DFT results

Within DFT-r2SCAN, the (0001) surface of Y5Ge3C [P63/mcm] (ending in half a plane of Y2C over Y3Ge3) is found to have a surface energy σ of 1.07 J m-2. Within r2SCAN+U, a (010)-oriented surface of Sr$_{2}$SnVO$_{6}$ (strontium tin vanadium oxide) [P2$_{1}$/c] (outermost layer O, subsurface O and Sr$_{2}$SnVO$_{2}$) is found to have a surface energy σ of 1.25 J m-2. A (2$\bar{1}$$\bar{1}$6)-oriented surface of Ti$_{2}$Te$_{3}$ (titanium telluride) [R$\bar{3}$] (outermost layer 3 Te, subsurface Ti) was studied in r2SCAN+rVV10, where its surface energy σ equals 0.63 J m-2. Within DFT-r2SCAN, Mo$_{3}$S$_{3}$I(01$\bar{1}$2) [R$\bar{3}$] (outermost layer I (out of MoI), subsurface S, Mo (out of MoI) and Mo) is found to have a surface energy σ of 0.40 J m-2. Within r2SCAN+U, the (10-1) surface of Mn2O(BO3) [P21/c] (ending in O (out of Mn2O3B) over Mn2O2B (out of Mn2O3B) and O) is found to have a surface energy σ of 0.82 J m-2. A (110)-oriented surface of Sr$_{2}$CuF$_{6}$ (strontium copper fluoride) [Cmce] (outermost layer half a plane of F, subsurface Sr) was studied in DFT-r2SCAN, where its surface energy σ equals 0.66 J m-2. Within DFT-r2SCAN, a (0001)-oriented surface of ScCrS$_{3}$ (scandium chromium sulfide) [R$\bar{3}$] (outermost layer Cr, subsurface 3 S) is found to have a surface energy σ of 0.36 J m-2. The (011) surface of Ba3Pt4In4 [Immm] (ending in Ba over In and Pt) was studied in DFT-r2SCAN, where its surface energy σ equals 0.62 J m-2. The (0001) surface of Ba3MgSb2O9 [P63/mmc] (ending in half a plane of Mg over BaO3) was studied in DFT-r2SCAN, where its surface energy σ equals 1.18 J m-2. intermetallic Sc$_{4}$PtAg$_{2}$In(10$\bar{1}$1) [R$\bar{3}$m] (outermost layer half a plane of In, subsurface Sc) was studied in DFT-r2SCAN, where its surface energy σ equals 1.38 J m-2. Ca$_{3}$GeN$_{3}$(10$\bar{1}$1) [R$\bar{3}$] (outermost layer Ca, subsurface N) was studied in DFT-r2SCAN, where its surface energy σ equals 1.18 J m-2. Within DFT-r2SCAN, a (001)-oriented surface of EuBi$_{2}$S$_{4}$ (europium bismuth sulfide) [Pnma] (outermost layer S, subsurface S and Eu) is found to have a surface energy σ of 0.46 J m-2. Within DFT-r2SCAN, the (001) surface of TaNiP [Pnma] (ending in Ni over P) is found to have a surface energy σ of 2.28 J m-2. Within DFT-r2SCAN, intermetallic Cr$_{3}$Ga(110) [Pm$\bar{3}$n] (outermost layer half a plane of Ga, subsurface 2 Cr) is found to have a surface energy σ of 1.88 J m-2. A (001)-oriented surface of Bi$_{3}$S$_{4}$ (bismuth sulfide) [C2/m] (outermost layer half a plane of S, subsurface half a plane of Bi, half a plane of S and Bi) was studied in r2SCAN+rVV10, where its surface energy σ equals 0.42 J m-2. Within DFT-r2SCAN, LaSc(PO$_{4}$)$_{2}$(0001) [P$\bar{3}$m1] (outermost layer half a plane of LaO$_{2}$, subsurface P) is found to have a surface energy σ of 1.00 J m-2. Within DFT-r2SCAN, B2 HoAu(100) (outermost layer half a plane of Au, subsurface Ho) is found to have a surface energy σ of 1.27 J m-2. The (10-10) surface of Ca2VO3 [P-3m1] (ending in CaO over VO) was studied in r2SCAN+U, where its surface energy σ equals 1.89 J m-2. Within DFT-r2SCAN, the (10-10) surface of SrGaGe [P63/mmc] (ending in half a plane of Sr over GaGe) is found to have a surface energy σ of 0.92 J m-2. chromous oxide(111) [Cccm] (outermost layer O, subsurface 2 Cr) was studied in r2SCAN+U, where its surface energy σ equals 1.30 J m-2. The (110) surface of UPd2Ga [Pnma] (ending in PdGa over UPd) was studied in DFT-r2SCAN, where its surface energy σ equals 1.27 J m-2. The (100) surface of C8H14N2O9Sr [C2/c] (ending in half a plane of SrO over H) was studied in r2SCAN+rVV10, where its surface energy σ equals 0.62 J m-2. tetragonal tungstia(001) [P4/nmm] (outermost layer half a plane of O, subsurface W) was studied in DFT-r2SCAN, where its surface energy σ equals 0.39 J m-2. A (001)-oriented surface of AgHg$_{2}$InS$_{4}$ (silver mercury indium sulfide) [I$\bar{4}$2m] (outermost layer half a plane of Hg, subsurface 2 S) was studied in r2SCAN+rVV10, where its surface energy σ equals 0.30 J m-2.